Computed values

- BaO (baria) [P4/nmm], at the lattice parameters of PbO: r²SCAN+D3(BJ) mean electron effective mass 0.52 electron masses [experimental value: unstrained BaO (phase not stated): electron mass 0.59 m_e (600 K, Hall mobility)]
- Ta$_{2}$O$_{5}$ (tantalum(V) oxide) [Cmmm], +4.5% shear, axes [010] and [100]: DFT-PBE (remark: doubtful) mean electron effective mass 0.49 electron masses
- SnSi$_{3}$C$_{4}$ [P$\bar{4}$3m], +1% equibiaxial strain in (111), other strain components zero: DFT-PBEsol mean electron effective mass 0.59 electron masses
- TiHfSr$_{2}$O$_{6}$ [Amm2], under biaxial strain of -1.5% in the (001) plane: DFT (r2SCAN) (remark: doubtful) mean electron effective mass 2.68 electron masses
- Pb$_{2}$ZrTiO$_{6}$ (lead zirconate titanate 50/50) [P4mm], under biaxial strain of -2% in the (100) plane: DFT-PBEsol (remark: doubtful) mean electron effective mass 0.45 electron masses
- NbBiSr$_{2}$O$_{6}$ [I4/m]: DFT-PBEsol mean electron effective mass 0.57 electron masses
- BaSrZr2O6 [Pmm2], +3% uniaxial strain along [001], other dimensions held: DFT-PBEsol mean electron effective mass 0.61 electron masses
- K$_{2}$SeBr$_{6}$ (potassium hexabromoselenate(IV)) [Fm$\bar{3}$m], +2% [110] uniaxial strain: DFT (LDA) (remark: doubtful) mean electron effective mass 0.26 electron masses
- ZnSr$_{2}$N$_{2}$ [I4/mmm], under biaxial strain of +2% in the (100) plane: DFT-PBEsol mean electron effective mass 0.30 electron masses
- HfZrSiO$_{6}$ [P2]: optB88-vdW mean electron effective mass 0.60 electron masses
- AlGa$_{2}$SbAs$_{2}$ [Cm]: DFT (r2SCAN) mean electron effective mass 0.07 electron masses
- Li$_{9}$P$_{2}$N [R$\bar{3}$m], under biaxial strain of -3% in the (10$\bar{1}$0) plane: DFT-PBEsol mean electron effective mass 0.36 electron masses